Calculated properties

clean NiSi(010) (Pnma setting, b the shortest axis), C atom (in C2H3O; bonded to 3 H and C) of reacted acetic acid (split into C2H3O (on Ni and Si) and OH (on Si)), at a coverage of 0.89/nm² by r2SCAN+rVV10 (remark: the thin slab distorts; the surface is metastable, as it has a lower form; other products may be lower) => shortest C–H bond 1.09 Å, longest C–H bond length 1.10 Å, d(C–C) 1.50 Å, Δz above the uppermost heavy atom of the adsorbate-free surface 2.8 Å
bare (0001)-oriented ruthenium surface, C atom (in C8H10ORu; bonded to 2 H, C and Ru) of reacted RuCpEt(CO)2 (split into C8H10ORu (on Ru) and CO (on Ru)), at a coverage of 0.99/nm² by r2SCAN+rVV10 (remark: other products may be lower) => shortest C–H bond 1.09 Å, longest C–H bond length 1.13 Å, d(C–C) 1.52 Å, bond length d(C-Ru) 2.18 Å, Δz above the uppermost heavy atom of the adsorbate-free surface 2.7 Å
clean m-HfO$_2$($\bar{1}$11), C atom (bonded to 2 H, C and Ga, and to Hf of the surface) of intact adsorbed GaEt3, at a coverage of 0.76/nm² by r2SCAN+rVV10 => shortest C–H bond 1.10 Å, longest C–H bond length 1.11 Å, d(C–C) 1.53 Å, bond length d(C-Ga) 2.08 Å, d(C–Hf_surf) 2.78 Å, Δz above the uppermost heavy atom of the adsorbate-free surface 1.8 Å
bare (110)-oriented tungsten surface, C atom (in C3H9Si; bonded to 3 H and Si) of the adsorbed product of the step SiMe3(NMe2) → SiMe3* + NMe2*, at a coverage of 0.88/nm² by r2SCAN+rVV10 (remark: the product may have lower forms) => shortest C–H bond 1.09 Å, longest C–H bond length 1.10 Å, bond length d(C-Si) 1.90 Å, Δz above the uppermost heavy atom of the adsorbate-free surface 3.4 Å
bare a-InGaZnO$_4$, C atom (bonded to 3 H and In; C-In 2.18 Å) of intact adsorbed (3-dimethylaminopropyl)dimethylindium, at a coverage of 0.86/nm² by r2SCAN+rVV10 (remark: one small patch, and a learned potential made the glass; partly dissociated, with a bond stretched by over 18%; at best metastable, as a reacted form is lower) => shortest C–H bond 1.09 Å, longest C–H bond length 1.10 Å, Δz above the uppermost heavy atom of the adsorbate-free surface 0.8 Å
TaN(100) (cubic, clean, distorted), C atom (in C3H9Si; bonded to 3 H and Si; one of 3 alike) of reacted SiMe3(NMe2) (split into C3H9Si (on N) and C2H6N (on Ta)), at a coverage of 0.65/nm² by r2SCAN+rVV10 (remark: the thin slab distorts; the surface is metastable, as it has a lower form; other products may be lower) => shortest C–H bond 1.09 Å, longest C–H bond length 1.10 Å, bond length d(C-Si) 1.87 Å, Δz above the uppermost heavy atom of the adsorbate-free surface 2.7 Å
hydroxylated α-Al2O3(0001), with 15.3 bridging OH per nm², C atom (bonded to 3 H and C; one of 3 alike) of intact adsorbed GaEt3, coverage 0.73 per nm² by r2SCAN+rVV10 => shortest C–H bond 1.09 Å, longest C–H bond length 1.10 Å, d(C–C) 1.54 Å, Δz above the uppermost heavy atom of the adsorbate-free surface 3.1 Å
β-Si$_3$N$_4$ (0001) with surface densities of 6.0 nm⁻² for NH$_2$ and 6.0 nm⁻² for NH, C atom (in C9H17HfN2; bonded to 3 H and N; one of 4 alike) of the adsorbed product of the step N-H* + HfCp(NMe2)3 → N-Hf(C5H5)(NMe2)2* + HNMe2, at a coverage of 0.67/nm² by r2SCAN+rVV10 (remark: the product may have lower forms) => shortest C–H bond 1.09 Å, longest C–H bond length 1.10 Å, bond length d(C-N) 1.46 Å, Δz above the uppermost heavy atom of the adsorbate-free surface 3.1 Å
SiO$_2$(101) (α-cristobalite, single SiOH: 4.9 nm⁻²), C atom (bonded to 2 H, N and C) of intact adsorbed AlH3(NEtMe2), at a coverage of 0.61/nm² by r2SCAN+rVV10 => shortest C–H bond 1.09 Å, longest C–H bond length 1.10 Å, bond length d(C-N) 1.49 Å, d(C–C) 1.51 Å, Δz above the uppermost heavy atom of the adsorbate-free surface 2.6 Å
bare (110)-oriented molybdenum surface, C atom (bonded to 3 H and Si; one of 3 alike) of intact adsorbed SiMe3(NEt2), at a coverage of 0.89/nm² by r2SCAN+rVV10 => shortest C–H bond 1.09 Å, longest C–H bond length 1.10 Å, bond length d(C-Si) 1.87 Å, Δz above the uppermost heavy atom of the adsorbate-free surface 3.3 Å
Ir(111)-(2×2)-O (θ = 1/4, fcc sites), C atom (bonded to 3 H and Al; one of 2 alike) of intact adsorbed AlMe2Cl, at a coverage of 0.98/nm² by r2SCAN+rVV10 (remark: at best metastable, as a reacted form is lower) => shortest C–H bond 1.09 Å, longest C–H bond length 1.10 Å, bond length d(C-Al) 1.95 Å, Δz above the uppermost heavy atom of the adsorbate-free surface 2.6 Å
AlN(10-10), with one NH2 on each top Al and one H on each top N, C atom (in C2H6Al; bonded to 3 H and Al; one of 2 alike) of the adsorbed product of the step N-H* + AlMe3 → N-AlMe2* + CH4, coverage 1.08 per nm² by r2SCAN+rVV10 (remark: the product may have lower forms) => shortest C–H bond 1.09 Å, longest C–H bond length 1.10 Å, bond length d(C-Al) 2.00 Å, Δz above the uppermost heavy atom of the adsorbate-free surface 1.4 Å